CaRh6As4 in P-6m2 was studied in r2SCAN meta-GGA, where its centroid of the Ca-projected phonon DOS equals 186 1/cm, its centroid of the Rh-projected phonon DOS equals 148 1/cm and its centroid of the As-projected phonon DOS equals 192 1/cm.

RuIr3O8 in Immm was studied in r2SCAN meta-GGA, where its DOS-weighted average phonon frequency ωav equals 437 1/cm, its Debye temperature ΘD based on the mean phonon frequency ⟨ω⟩ equals 838 K, its widest gap in the phonon density of states equals 81 1/cm, its ZPE equals 81.3 meV atom⁻¹ and its specific heat at constant volume at 298 K equals 0.255 J g⁻¹ K⁻¹.

KPb2I5 in I4/mcm was studied in r2SCAN+rVV10, where its centroid of the K-projected phonon DOS equals 75 1/cm, its centroid of the Pb-projected phonon DOS equals 49 1/cm and its centroid of the I-projected phonon DOS equals 68 1/cm.

Within r2SCAN+rVV10, rhenium(III) chloride in R-3m is found to have a centroid of the Re-projected phonon DOS of 180 1/cm and a centroid of the Cl-projected phonon DOS of 217 1/cm.

La2MnTiO6 in P21/c was studied in r2SCAN+U, where its centroid of the La-projected phonon DOS equals 126 1/cm, its centroid of the Mn-projected phonon DOS equals 205 1/cm, its centroid of the Ti-projected phonon DOS equals 313 1/cm and its centroid of the O-projected phonon DOS equals 376 1/cm.

Within r2SCAN meta-GGA, zirconium tin carbide MAX phase is found to have a centroid of the Zr-projected phonon DOS of 193 1/cm, a centroid of the Sn-projected phonon DOS of 111 1/cm and a centroid of the C-projected phonon DOS of 525 1/cm.

Within r2SCAN+rVV10, anti-CdCl2-type cesium monoxide is found to have a centroid of the Cs-projected phonon DOS of 66 1/cm and a centroid of the O-projected phonon DOS of 204 1/cm.

K2MnU3O11 in R-3c was studied in r2SCAN+U, where its centroid of the K-projected phonon DOS equals 132 1/cm, its centroid of the Mn-projected phonon DOS equals 166 1/cm, its centroid of the U-projected phonon DOS equals 157 1/cm and its centroid of the O-projected phonon DOS equals 376 1/cm.

Within r2SCAN meta-GGA, half-Heusler NbCoGe is found to have a centroid of the Nb-projected phonon DOS of 207 1/cm, a centroid of the Co-projected phonon DOS of 251 1/cm and a centroid of the Ge-projected phonon DOS of 203 1/cm.

Mn(OH)Cl in Pnma was studied in r2SCAN+U+rVV10, where its centroid of the Mn-projected phonon DOS equals 166 1/cm, its centroid of the O-projected phonon DOS equals 411 1/cm, its centroid of the H-projected phonon DOS equals 1623 1/cm and its centroid of the Cl-projected phonon DOS equals 162 1/cm.

Within r2SCAN+U, Mn(SO2)2(AsF6)2 in Fdd2 is found to have a centroid of the Mn-projected phonon DOS of 183 1/cm, a centroid of the As-projected phonon DOS of 345 1/cm, a centroid of the S-projected phonon DOS of 392 1/cm, a centroid of the O-projected phonon DOS of 419 1/cm and a centroid of the F-projected phonon DOS of 339 1/cm.

Within r2SCAN meta-GGA, Li3Sr2TaN4 in Pnnm is found to have a centroid of the Li-projected phonon DOS of 414 1/cm, a centroid of the Sr-projected phonon DOS of 130 1/cm, a centroid of the Ta-projected phonon DOS of 185 1/cm and a centroid of the N-projected phonon DOS of 442 1/cm.

Within r2SCAN+U, BaW2O6 in C2/m is found to have a centroid of the Ba-projected phonon DOS of 88 1/cm, a centroid of the W-projected phonon DOS of 175 1/cm and a centroid of the O-projected phonon DOS of 449 1/cm.

Within r2SCAN meta-GGA, dicopper tin trisulfide in Cmc21 is found to have a DOS-weighted average phonon frequency ωav of 188 1/cm, a Debye temperature ΘD based on the mean phonon frequency ⟨ω⟩ of 360 K, a widest gap in the phonon density of states of 81 1/cm, a ZPE of 34.9 meV atom⁻¹ and a specific heat at constant volume at 298 K of 0.402 J g⁻¹ K⁻¹. Measurements on Cu2SnS3 (phase not stated) find a Debye temperature of 214 K.

Within r2SCAN meta-GGA, PdRuF6 in R-3 is found to have a centroid of the Pd-projected phonon DOS of 156 1/cm, a centroid of the Ru-projected phonon DOS of 272 1/cm and a centroid of the F-projected phonon DOS of 312 1/cm.

Al5O8 in P63mc was studied in r2SCAN meta-GGA, where its DOS-weighted average phonon frequency ωav equals 465 1/cm, its Debye temperature ΘD based on the mean phonon frequency ⟨ω⟩ equals 893 K, its widest gap in the phonon density of states equals 34 1/cm, its ZPE equals 86.6 meV atom⁻¹ and its specific heat at constant volume at 298 K equals 0.819 J g⁻¹ K⁻¹.

Eu2PI in R-3m was studied in r2SCAN+rVV10, where its centroid of the Eu-projected phonon DOS equals 87 1/cm, its centroid of the P-projected phonon DOS equals 224 1/cm and its centroid of the I-projected phonon DOS equals 78 1/cm.

Within r2SCAN+rVV10, Ba2Zr3S8 in C2/m is found to have a centroid of the Ba-projected phonon DOS of 88 1/cm, a centroid of the Zr-projected phonon DOS of 153 1/cm and a centroid of the S-projected phonon DOS of 228 1/cm.

Within r2SCAN meta-GGA, B2 TiTc is found to have a centroid of the Ti-projected phonon DOS of 235 1/cm and a centroid of the Tc-projected phonon DOS of 174 1/cm.

Within r2SCAN+rVV10, niobium(V) bromide in P-1 is found to have a centroid of the Nb-projected phonon DOS of 186 1/cm and a centroid of the Br-projected phonon DOS of 113 1/cm.

Cs3(B12H12)I in R-3m was studied in r2SCAN meta-GGA, where its centroid of the Cs-projected phonon DOS equals 47 1/cm, its centroid of the B-projected phonon DOS equals 714 1/cm, its centroid of the H-projected phonon DOS equals 1363 1/cm and its centroid of the I-projected phonon DOS equals 67 1/cm.

molybdenum oxide tetrafluoride in P21/c was studied in r2SCAN+rVV10, where its centroid of the Mo-projected phonon DOS equals 283 1/cm, its centroid of the O-projected phonon DOS equals 467 1/cm and its centroid of the F-projected phonon DOS equals 326 1/cm.

CsRbZnBr4 in P21/m was studied in r2SCAN+rVV10, where its centroid of the Cs-projected phonon DOS equals 48 1/cm, its centroid of the Rb-projected phonon DOS equals 68 1/cm, its centroid of the Zn-projected phonon DOS equals 155 1/cm and its centroid of the Br-projected phonon DOS equals 91 1/cm.

titanite-type NaTiO(PO4) was studied in r2SCAN meta-GGA, where its centroid of the Na-projected phonon DOS equals 180 1/cm, its centroid of the Ti-projected phonon DOS equals 316 1/cm, its centroid of the P-projected phonon DOS equals 636 1/cm and its centroid of the O-projected phonon DOS equals 498 1/cm.

Within r2SCAN+U, CaVP2O7 in P-1 is found to have a centroid of the Ca-projected phonon DOS of 197 1/cm, a centroid of the V-projected phonon DOS of 241 1/cm, a centroid of the P-projected phonon DOS of 647 1/cm and a centroid of the O-projected phonon DOS of 524 1/cm.

orthorhombic inverse perovskite Ca3GeO in Pnma was studied in r2SCAN meta-GGA, where its centroid of the Ca-projected phonon DOS equals 184 1/cm, its centroid of the Ge-projected phonon DOS equals 120 1/cm and its centroid of the O-projected phonon DOS equals 350 1/cm.

Within r2SCAN meta-GGA, Sr2Cu3O4Cl2 in I4/mmm is found to have a DOS-weighted average phonon frequency ωav of 249 1/cm, a Debye temperature ΘD based on the mean phonon frequency ⟨ω⟩ of 478 K, a widest gap in the phonon density of states of 0 1/cm, a ZPE of 46.3 meV atom⁻¹ and a specific heat at constant volume at 298 K of 0.472 J g⁻¹ K⁻¹.

Within r2SCAN+U, Ag2NiInF8 in P2/m is found to have a DOS-weighted average phonon frequency ωav of 226 1/cm, a Debye temperature ΘD based on the mean phonon frequency ⟨ω⟩ of 433 K, a widest gap in the phonon density of states of 17 1/cm, a ZPE of 42.0 meV atom⁻¹ and a specific heat at constant volume at 298 K of 0.490 J g⁻¹ K⁻¹.

Within r2SCAN meta-GGA, thallium pentaphosphide in Pmc21 is found to have a centroid of the Tl-projected phonon DOS of 38 1/cm and a centroid of the P-projected phonon DOS of 287 1/cm.

Within r2SCAN meta-GGA, YPt2Sn in P63/mmc is found to have a centroid of the Y-projected phonon DOS of 145 1/cm, a centroid of the Pt-projected phonon DOS of 93 1/cm and a centroid of the Sn-projected phonon DOS of 136 1/cm.

Tm3PbC in Pm-3m was studied in r2SCAN meta-GGA, where its centroid of the Tm-projected phonon DOS equals 105 1/cm, its centroid of the Pb-projected phonon DOS equals 77 1/cm and its centroid of the C-projected phonon DOS equals 461 1/cm.

Within r2SCAN meta-GGA, CuCrGeS4 in Imma is found to have a DOS-weighted average phonon frequency ωav of 236 1/cm, a Debye temperature ΘD based on the mean phonon frequency ⟨ω⟩ of 454 K, a widest gap in the phonon density of states of 0 1/cm, a ZPE of 44.0 meV atom⁻¹ and a specific heat at constant volume at 298 K of 0.489 J g⁻¹ K⁻¹.